Compound  System  Method  Remark  Eth (thermochemical, 0 K) [eV]
the gas-phase ion-pair formation e⁻ + Hf(MeCp)2 → Hf(MeCp)⁺ + MeCp⁻ + e⁻  -  r2SCAN-D4//ωB97X-D3(BJ)  not checked against measurements; a ground state's spin is unsure  8.82
dissociation of an isolated SiCl2(NCO) molecule into SiCl(NCO) and Cl⁻ upon capture of a free electron  -  r2SCAN-D4//ωB97X-D3(BJ)  not checked against measurements  -0.39
the gas-phase dissociative ionization e⁻ + TiF4(AsH3) → TiF3(AsH3) + F⁺ + 2 e⁻  -  PBE0-D3(BJ)//ωB97X-D3(BJ)  not checked against measurements  22.84
gas-phase ion-pair formation e⁻ + Ru(EtCp)Et(CO) → RuEt(CO)⁺ (rearranged) + EtCp⁻ + e⁻  -  B2GP-PLYP-D3(BJ)//ωB97X-D3(BJ)  not checked against measurements; a ground state's spin is unsure  9.71
the gas-phase dissociative ionization e⁻ + GaMe2(SMe) → GaMe2 + SMe⁺ + 2 e⁻  -  r2SCAN-D4//ωB97X-D3(BJ)  not checked against measurements  12.56
the gas-phase dissociative ionization e⁻ + HfBr2 → HfBr + Br⁺ + 2 e⁻  -  r2SCAN-D4//ωB97X-D3(BJ)  not checked against measurements; includes a large, rough spin-orbit shift  16.59
gas-phase dissociative ionization e⁻ + Me-amd → CH3NCCH3⁺ + NMe + 2 e⁻  parent molecule: the neutral radical of the N,N'-dimethylacetamidinato ligand  r2SCAN-D4//ωB97X-D3(BJ)  not checked against measurements  9.06
the gas-phase ion-pair formation e⁻ + Te(SH) → Te⁺ + SH⁻ + e⁻  -  CCSD(T)//ωB97X-D3(BJ)  not checked against measurements  8.79
gas-phase dissociative electron attachment e⁻ + ScHEt2 → ScEt2⁻ + H  -  ωB97M-V//ωB97X-D3(BJ)  not checked against measurements  2.54
electron-impact ion-pair formation from gas-phase SiCl(NH3) producing SiCl⁻ and NH3⁺  -  B2GP-PLYP-D3(BJ)//ωB97X-D3(BJ)  not checked against measurements  9.73
the gas-phase dissociative electron attachment e⁻ + nHexNH2 → CH3CH2CH2CH2CH2⁻ + CH2NH2  parent molecule: hexylamine  r2SCAN-D4//ωB97X-D3(BJ)  not checked against measurements  3.26
electron-impact ion-pair formation from gas-phase Co(CO)(NO)(PH3) producing Co(CO)(NO)⁻ and PH3⁺  -  r2SCAN-D4//ωB97X-D3(BJ)  not checked against measurements  9.58